Crystal; Symmetry; Case; Method; Remark; Result
trigonal Sc2C; P-3m1, No. 164; Ti at the Sc position, 1 in 18; vdW-DF-cx; doubtful: it includes the strain energy of another functional's geometry; substitution energy -0.01 eV
Al3CuFe2; -; (110) film, about 8 Å thick, with Au for the outermost Cu; DFT-HSE06; -; "N(E) within ~0.2 eV of EF 0.194 states/eV per atom; spin polarization near the Fermi level 17.90 %; highest spin magnetic moment among all atomic sites 2.848 μB"
tetragonal Pt5MnP; P4/mmm, No. 123; neutral Mn vacancy defect, 28-atom cell; DFT-r2SCAN; -; "N(E) within ~0.4 eV of EF 0.535 states/eV per atom; spin polarization near the Fermi level 15.55 %; total magnetic moment per cell 13.83 μB; highest spin magnetic moment among all atomic sites 4.269 μB"
Pb4STeSe2; P21/m; -; DFT-PBEsol; -; average volume per atom 28.7 Å³ per atom
TiPt3; I4/mmm; (100) surface, 5.8 Å film; DFT-r2SCAN; -; surface energy σ 2.50 J/m²
tetragonal GaMgCa6; I4/mmm, No. 139; neutral Mg vacancy defect, 32-atom cell, from the pure elements; DFT-PBEsol; -; formation enthalpy 0.39 eV
PbGe3Sn8S8Te2Se2; Cm; -; DFT-PBEsol; -; calculated bandgap energy 0.26 eV
Ba6PdAu2Ag; R3; neutral Au vacancy (next to 1 Ag and 6 Ba), 30-atom cell, from the pure elements; DFT-r2SCAN; doubtful: it includes the strain energy of another functional's geometry; formation enthalpy 1.64 eV
cubic Rh3Ca4H12; Im-3m, No. 229; O at the H position (1-fold site), 1 in 24; DFT-r2SCAN; -; N(E) within ~0.4 eV of EF 0.092 states/eV per atom
orthorhombic Mg5S3TeSe; Imm2, No. 44; -; CAM-B3LYP; -; calculated bandgap energy 4.54 eV
(11-20) hexagonal PbS surface; P6_3/mmc, No. 194; 6.1 Å film; DFT (LDA); doubtful: it includes the strain energy of another functional's geometry; surface energy σ 0.66 J/m²
orthorhombic Ga4Zn3AuY2; C222, No. 21; Cd at the Ga position (site 1 of 3), 1 in 12; DFT-HSE06; -; substitution energy 0.39 eV